Ba2Pt6Si [C2/m] by PBEsol => mean distance d_avg of the 17 nearest atoms from the Ba site 3.353 Å